DFT results

tetragonal WB, structure optimized with r2SCAN / PBEsol + Boltzmann transport with a constant mean free path (remark: the same calculation in r2SCAN missed its lab check) / ordinary weak-field Hall coefficient at 295 K (negative if electron-like) (field along a) -1.44 ×10⁻¹⁰ m³/C / ordinary weak-field Hall coefficient at 295 K (negative if electron-like) (field along c) -0.850 ×10⁻¹⁰ m³/C / ordinary weak-field Hall coefficient at 295 K (negative if electron-like) (averaged over directions) -1.24 ×10⁻¹⁰ m³/C
LaNiBN [P4/nmm, no. 129], structure optimized with r2SCAN / HSE06 + Boltzmann transport with a constant relaxation time (remark: the same calculation in r2SCAN missed its lab check on Hall coefficients for a constant mean free path) / ordinary weak-field Hall coefficient at 295 K (negative if electron-like) (field along a) -1.73 ×10⁻¹⁰ m³/C / ordinary weak-field Hall coefficient at 295 K (negative if electron-like) (field along c) -0.763 ×10⁻¹⁰ m³/C / ordinary weak-field Hall coefficient at 295 K (negative if electron-like) (averaged over directions) -1.41 ×10⁻¹⁰ m³/C
LaPd5 [P6/mmm, no. 191], structure optimized with r2SCAN / r2SCAN + Boltzmann transport with a constant relaxation time (remark: this method missed its lab check on Hall coefficients for a constant mean free path) / ordinary weak-field Hall coefficient at 295 K (negative if electron-like) (field along a) 1.23 ×10⁻¹⁰ m³/C / ordinary weak-field Hall coefficient at 295 K (negative if electron-like) (field along c) 1.68 ×10⁻¹⁰ m³/C / ordinary weak-field Hall coefficient at 295 K (negative if electron-like) (averaged over directions) 1.38 ×10⁻¹⁰ m³/C
B19 MoIr [Pmma, no. 51], r2SCAN-relaxed structure, b < a < c / PBEsol + Boltzmann transport with a constant relaxation time (remark: the same calculation in r2SCAN missed its lab check on Hall coefficients for a constant mean free path) / ordinary weak-field Hall coefficient at 295 K (negative if electron-like) (field along a) 2.16 ×10⁻¹⁰ m³/C / ordinary weak-field Hall coefficient at 295 K (negative if electron-like) (field along b) 2.74 ×10⁻¹⁰ m³/C / ordinary weak-field Hall coefficient at 295 K (negative if electron-like) (field along c) 1.30 ×10⁻¹⁰ m³/C / ordinary weak-field Hall coefficient at 295 K (negative if electron-like) (averaged over directions) 2.07 ×10⁻¹⁰ m³/C
B32 LiCd / PBEsol + Boltzmann transport with electron-phonon scattering (remark: the same calculation in r2SCAN missed its lab check on Hall coefficients for a constant mean free path) / ordinary weak-field Hall coefficient at 295 K (negative if electron-like) 1.50 ×10⁻¹⁰ m³/C / phonon-limited Hall mobility at 295 K 19 cm²/(V s)
Ni2B [I4/mcm, no. 140], structure optimized with r2SCAN / PBEsol + Boltzmann transport with a constant mean free path (remark: the same calculation in r2SCAN missed its lab check) / ordinary weak-field Hall coefficient at 295 K (negative if electron-like) (field along a) 1.18 ×10⁻¹⁰ m³/C / ordinary weak-field Hall coefficient at 295 K (negative if electron-like) (field along c) -1.11 ×10⁻¹⁰ m³/C / ordinary weak-field Hall coefficient at 295 K (negative if electron-like) (averaged over directions) 0.419 ×10⁻¹⁰ m³/C
Zr7P4 [C2/m, no. 12], r2SCAN-relaxed structure, b < c < a / LAK + Boltzmann transport with a constant mean free path (remark: the same calculation in r2SCAN missed its lab check; the mean Hall coefficient's sign depends on the scattering that is assumed; so anisotropic that a polycrystal's value can lie far from the mean) / ordinary weak-field Hall coefficient at 295 K (negative if electron-like) (averaged over directions) -0.952 ×10⁻¹⁰ m³/C
ZrAs [Fm-3m] / PBEsol + Boltzmann transport with electron-phonon scattering (remark: the same calculation in r2SCAN missed its lab check on Hall coefficients for a constant mean free path; the lattice has imaginary phonons at 295 K in one or more functionals; the phonons aren't converged) / ordinary weak-field Hall coefficient at 295 K (negative if electron-like) -1.85 ×10⁻¹⁰ m³/C / phonon-limited Hall mobility at 295 K 4.9 cm²/(V s)
Ni2In3 [P-3m1, no. 164], structure optimized with r2SCAN / PBEsol + Boltzmann transport with a constant relaxation time (remark: the same calculation in r2SCAN missed its lab check on Hall coefficients for a constant mean free path) / ordinary weak-field Hall coefficient at 295 K (negative if electron-like) (field along a) 2.79 ×10⁻¹⁰ m³/C / ordinary weak-field Hall coefficient at 295 K (negative if electron-like) (field along c) 4.00 ×10⁻¹⁰ m³/C / ordinary weak-field Hall coefficient at 295 K (negative if electron-like) (averaged over directions) 3.19 ×10⁻¹⁰ m³/C
MgNi6Ge6 [P6/mmm], r2SCAN structure / HSE06 + Boltzmann transport with a constant mean free path (remark: the same calculation in r2SCAN missed its lab check; so anisotropic that a polycrystal's value can lie far from the mean) / ordinary weak-field Hall coefficient at 295 K (negative if electron-like) (field along a) -1.31 ×10⁻¹⁰ m³/C / ordinary weak-field Hall coefficient at 295 K (negative if electron-like) (field along c) -5.50 ×10⁻¹⁰ m³/C / ordinary weak-field Hall coefficient at 295 K (negative if electron-like) (averaged over directions) -2.71 ×10⁻¹⁰ m³/C
Ba3Al5 [P63/mmc], r2SCAN structure / r2SCAN + Boltzmann transport with a constant mean free path (remark: this method missed its lab check; the mean Hall coefficient's sign depends on the scattering that is assumed) / ordinary weak-field Hall coefficient at 295 K (negative if electron-like) (field along a) 5.25 ×10⁻¹⁰ m³/C / ordinary weak-field Hall coefficient at 295 K (negative if electron-like) (field along c) -0.688 ×10⁻¹⁰ m³/C / ordinary weak-field Hall coefficient at 295 K (negative if electron-like) (averaged over directions) 3.27 ×10⁻¹⁰ m³/C
LuRhIn [Pnma, no. 62], r2SCAN-relaxed structure, b < a < c / r2SCAN + Boltzmann transport with a constant relaxation time (remark: this method missed its lab check on Hall coefficients for a constant mean free path; so anisotropic that a polycrystal's value can lie far from the mean) / ordinary weak-field Hall coefficient at 295 K (negative if electron-like) (field along a) 3.81 ×10⁻¹⁰ m³/C / ordinary weak-field Hall coefficient at 295 K (negative if electron-like) (field along b) 4.99 ×10⁻¹⁰ m³/C / ordinary weak-field Hall coefficient at 295 K (negative if electron-like) (field along c) 3.53 ×10⁻¹⁰ m³/C / ordinary weak-field Hall coefficient at 295 K (negative if electron-like) (averaged over directions) 4.11 ×10⁻¹⁰ m³/C
SrMgPt [Pnma, no. 62], r2SCAN-relaxed structure, b < a < c / LAK + Boltzmann transport with a constant relaxation time (remark: the same calculation in r2SCAN missed its lab check on Hall coefficients for a constant mean free path; the mean Hall coefficient's sign depends on the scattering that is assumed) / ordinary weak-field Hall coefficient at 295 K (negative if electron-like) (field along a) -0.274 ×10⁻¹⁰ m³/C / ordinary weak-field Hall coefficient at 295 K (negative if electron-like) (field along b) 4.66 ×10⁻¹⁰ m³/C / ordinary weak-field Hall coefficient at 295 K (negative if electron-like) (field along c) -0.679 ×10⁻¹⁰ m³/C / ordinary weak-field Hall coefficient at 295 K (negative if electron-like) (averaged over directions) 1.24 ×10⁻¹⁰ m³/C
ZrPdSb [Pnma, no. 62], r2SCAN-relaxed structure, b < a < c / LAK + Boltzmann transport with a constant mean free path (remark: the same calculation in r2SCAN missed its lab check) / ordinary weak-field Hall coefficient at 295 K (negative if electron-like) (field along a) 11.5 ×10⁻¹⁰ m³/C / ordinary weak-field Hall coefficient at 295 K (negative if electron-like) (field along b) 6.39 ×10⁻¹⁰ m³/C / ordinary weak-field Hall coefficient at 295 K (negative if electron-like) (field along c) 7.62 ×10⁻¹⁰ m³/C / ordinary weak-field Hall coefficient at 295 K (negative if electron-like) (averaged over directions) 8.52 ×10⁻¹⁰ m³/C
YNiGe3 [Cmmm], r2SCAN structure, axes a < c < b / LAK + Boltzmann transport with a constant relaxation time (remark: the same calculation in r2SCAN missed its lab check on Hall coefficients for a constant mean free path; a component's sign depends on the scattering that is assumed; so anisotropic that a polycrystal's value can lie far from the mean) / ordinary weak-field Hall coefficient at 295 K (negative if electron-like) (field along a) 1.38 ×10⁻¹⁰ m³/C / ordinary weak-field Hall coefficient at 295 K (negative if electron-like) (field along b) 2.72 ×10⁻¹⁰ m³/C / ordinary weak-field Hall coefficient at 295 K (negative if electron-like) (field along c) 0.720 ×10⁻¹⁰ m³/C / ordinary weak-field Hall coefficient at 295 K (negative if electron-like) (averaged over directions) 1.61 ×10⁻¹⁰ m³/C
Y2Zn17 [R-3m], r2SCAN structure / PBEsol + Boltzmann transport with a constant relaxation time (remark: the same calculation in r2SCAN missed its lab check on Hall coefficients for a constant mean free path; the mean Hall coefficient's sign depends on the scattering that is assumed; may not be converged) / ordinary weak-field Hall coefficient at 295 K (negative if electron-like) (field along a) -1.38 ×10⁻¹⁰ m³/C / ordinary weak-field Hall coefficient at 295 K (negative if electron-like) (field along c) 1.40 ×10⁻¹⁰ m³/C / ordinary weak-field Hall coefficient at 295 K (negative if electron-like) (averaged over directions) -0.455 ×10⁻¹⁰ m³/C
TaPt2 [Cmcm, no. 63], a > b > c setting / r2SCAN + Boltzmann transport with electron-phonon scattering (remark: this method missed its lab check on Hall coefficients for a constant mean free path) / ordinary weak-field Hall coefficient at 295 K (negative if electron-like) (field along a) 3.00 ×10⁻¹⁰ m³/C / ordinary weak-field Hall coefficient at 295 K (negative if electron-like) (field along b) 2.60 ×10⁻¹⁰ m³/C / ordinary weak-field Hall coefficient at 295 K (negative if electron-like) (field along c) 3.77 ×10⁻¹⁰ m³/C / ordinary weak-field Hall coefficient at 295 K (negative if electron-like) (averaged over directions) 3.12 ×10⁻¹⁰ m³/C / phonon-limited Hall mobility at 295 K (from the means over directions) 14 cm²/(V s)
β-LiSn [I41/amd, no. 141], structure optimized with r2SCAN / LAK + Boltzmann transport with a constant relaxation time (remark: the same calculation in r2SCAN missed its lab check on Hall coefficients for a constant mean free path) / ordinary weak-field Hall coefficient at 295 K (negative if electron-like) (field along a) 7.65 ×10⁻¹⁰ m³/C / ordinary weak-field Hall coefficient at 295 K (negative if electron-like) (field along c) 3.06 ×10⁻¹⁰ m³/C / ordinary weak-field Hall coefficient at 295 K (negative if electron-like) (averaged over directions) 6.12 ×10⁻¹⁰ m³/C
BaHg2Tl2 [P42/mnm], r2SCAN structure / PBEsol + Boltzmann transport with a constant relaxation time (remark: the same calculation in r2SCAN missed its lab check on Hall coefficients for a constant mean free path; the mean Hall coefficient's sign depends on the scattering that is assumed) / ordinary weak-field Hall coefficient at 295 K (negative if electron-like) (field along a) -2.62 ×10⁻¹⁰ m³/C / ordinary weak-field Hall coefficient at 295 K (negative if electron-like) (field along c) -0.924 ×10⁻¹⁰ m³/C / ordinary weak-field Hall coefficient at 295 K (negative if electron-like) (averaged over directions) -2.05 ×10⁻¹⁰ m³/C
InNbS2 [P-6m2, no. 187], structure optimized with r2SCAN / LAK + Boltzmann transport with a constant relaxation time (remark: the same calculation in r2SCAN missed its lab check on Hall coefficients for a constant mean free path) / ordinary weak-field Hall coefficient at 295 K (negative if electron-like) (field along a) 0.806 ×10⁻¹⁰ m³/C / ordinary weak-field Hall coefficient at 295 K (negative if electron-like) (field along c) 0.081 ×10⁻¹⁰ m³/C / ordinary weak-field Hall coefficient at 295 K (negative if electron-like) (averaged over directions) 0.565 ×10⁻¹⁰ m³/C
CaCu4In [F-43m, no. 216], structure optimized with r2SCAN / LAK + Boltzmann transport with a constant relaxation time (remark: the same calculation in r2SCAN missed its lab check on Hall coefficients for a constant mean free path; the mean Hall coefficient's sign depends on the scattering that is assumed) / ordinary weak-field Hall coefficient at 295 K (negative if electron-like) 0.061 ×10⁻¹⁰ m³/C
TiGeSb [P4/nmm, no. 129], structure optimized with r2SCAN / PBEsol + Boltzmann transport with a constant mean free path (remark: the same calculation in r2SCAN missed its lab check; a component's sign depends on the scattering that is assumed; so anisotropic that a polycrystal's value can lie far from the mean) / ordinary weak-field Hall coefficient at 295 K (negative if electron-like) (field along a) 3.27 ×10⁻¹⁰ m³/C / ordinary weak-field Hall coefficient at 295 K (negative if electron-like) (field along c) 3.50 ×10⁻¹⁰ m³/C / ordinary weak-field Hall coefficient at 295 K (negative if electron-like) (averaged over directions) 3.35 ×10⁻¹⁰ m³/C
Zr3Al4C6 [R-3m, no. 166], structure optimized with r2SCAN / r2SCAN with spin–orbit coupling + Boltzmann transport with a constant mean free path (remark: the same calculation in r2SCAN missed its lab check; a component's sign depends on the scattering that is assumed; may not be converged; so anisotropic that a polycrystal's value can lie far from the mean) / ordinary weak-field Hall coefficient at 295 K (negative if electron-like) (field along a) 13.8 ×10⁻¹⁰ m³/C / ordinary weak-field Hall coefficient at 295 K (negative if electron-like) (field along c) 1.80 ×10⁻¹⁰ m³/C / ordinary weak-field Hall coefficient at 295 K (negative if electron-like) (averaged over directions) 9.80 ×10⁻¹⁰ m³/C
HfCuGa [P63/mmc, no. 194], structure optimized with r2SCAN / r2SCAN with spin–orbit coupling + Boltzmann transport with a constant mean free path (remark: the same calculation in r2SCAN missed its lab check; the lattice has imaginary phonons at 295 K in one or more functionals) / ordinary weak-field Hall coefficient at 295 K (negative if electron-like) (field along a) 1.02 ×10⁻¹⁰ m³/C / ordinary weak-field Hall coefficient at 295 K (negative if electron-like) (field along c) 4.49 ×10⁻¹⁰ m³/C / ordinary weak-field Hall coefficient at 295 K (negative if electron-like) (averaged over directions) 2.18 ×10⁻¹⁰ m³/C
CdI2-type RhTe2, structure optimized with r2SCAN / PBEsol + Boltzmann transport with a constant relaxation time (remark: the same calculation in r2SCAN missed its lab check on Hall coefficients for a constant mean free path; without dispersion, so weakly bound layers or chains may lie too far apart) / ordinary weak-field Hall coefficient at 295 K (negative if electron-like) (field along a) 0.142 ×10⁻¹⁰ m³/C / ordinary weak-field Hall coefficient at 295 K (negative if electron-like) (field along c) 1.42 ×10⁻¹⁰ m³/C / ordinary weak-field Hall coefficient at 295 K (negative if electron-like) (averaged over directions) 0.569 ×10⁻¹⁰ m³/C
BaTaSe3 [P63/mmc, no. 194], structure optimized with r2SCAN / HSE06 + Boltzmann transport with a constant relaxation time (remark: the same calculation in r2SCAN missed its lab check on Hall coefficients for a constant mean free path; without dispersion, so weakly bound layers or chains may lie too far apart; so anisotropic that a polycrystal's value can lie far from the mean) / ordinary weak-field Hall coefficient at 295 K (negative if electron-like) (field along a) -5.39 ×10⁻¹⁰ m³/C / ordinary weak-field Hall coefficient at 295 K (negative if electron-like) (field along c) -76.2 ×10⁻¹⁰ m³/C / ordinary weak-field Hall coefficient at 295 K (negative if electron-like) (averaged over directions) -29.0 ×10⁻¹⁰ m³/C
rock-salt YSe [Fm-3m], r2SCAN structure / LAK + Boltzmann transport with a constant mean free path (remark: the same calculation in r2SCAN missed its lab check; the lattice has imaginary phonons at 295 K in one or more functionals) / ordinary weak-field Hall coefficient at 295 K (negative if electron-like) -2.39 ×10⁻¹⁰ m³/C
Ti2Rh6B [Fm-3m, no. 225], structure optimized with r2SCAN / LAK + Boltzmann transport with a constant mean free path (remark: the same calculation in r2SCAN missed its lab check) / ordinary weak-field Hall coefficient at 295 K (negative if electron-like) 0.125 ×10⁻¹⁰ m³/C
ZrBeSi [P63/mmc, no. 194], structure optimized with r2SCAN / r2SCAN + Boltzmann transport with a constant relaxation time (remark: this method missed its lab check on Hall coefficients for a constant mean free path) / ordinary weak-field Hall coefficient at 295 K (negative if electron-like) (field along a) -11.6 ×10⁻¹⁰ m³/C / ordinary weak-field Hall coefficient at 295 K (negative if electron-like) (field along c) -38.9 ×10⁻¹⁰ m³/C / ordinary weak-field Hall coefficient at 295 K (negative if electron-like) (averaged over directions) -20.7 ×10⁻¹⁰ m³/C
Ru7B3 [P63mc, no. 186], structure optimized with r2SCAN / PBEsol + Boltzmann transport with a constant relaxation time (remark: the same calculation in r2SCAN missed its lab check on Hall coefficients for a constant mean free path) / ordinary weak-field Hall coefficient at 295 K (negative if electron-like) (field along a) 4.73 ×10⁻¹⁰ m³/C / ordinary weak-field Hall coefficient at 295 K (negative if electron-like) (field along c) 7.51 ×10⁻¹⁰ m³/C / ordinary weak-field Hall coefficient at 295 K (negative if electron-like) (averaged over directions) 5.66 ×10⁻¹⁰ m³/C
Zr5Ge3 [P63/mcm, no. 193], structure optimized with r2SCAN / LAK + Boltzmann transport with a constant relaxation time (remark: the same calculation in r2SCAN missed its lab check on Hall coefficients for a constant mean free path) / ordinary weak-field Hall coefficient at 295 K (negative if electron-like) (field along a) -0.028 ×10⁻¹⁰ m³/C / ordinary weak-field Hall coefficient at 295 K (negative if electron-like) (field along c) 13.5 ×10⁻¹⁰ m³/C / ordinary weak-field Hall coefficient at 295 K (negative if electron-like) (averaged over directions) 4.47 ×10⁻¹⁰ m³/C
CaSn [Cmcm], r2SCAN structure, axes c < a < b / LAK + Boltzmann transport with a constant relaxation time (remark: the same calculation in r2SCAN missed its lab check on Hall coefficients for a constant mean free path; a component's sign depends on the scattering that is assumed) / ordinary weak-field Hall coefficient at 295 K (negative if electron-like) (field along a) -8.79 ×10⁻¹⁰ m³/C / ordinary weak-field Hall coefficient at 295 K (negative if electron-like) (field along b) 8.65 ×10⁻¹⁰ m³/C / ordinary weak-field Hall coefficient at 295 K (negative if electron-like) (field along c) 1.39 ×10⁻¹⁰ m³/C / ordinary weak-field Hall coefficient at 295 K (negative if electron-like) (averaged over directions) 0.416 ×10⁻¹⁰ m³/C